Compound  Space group  Theory  Computed band gap in the presence of spin-orbit coupling [eV]
orthorhombic La$_{3}$SiTe$_{2}$  Immm  r2SCAN+rVV10  0.00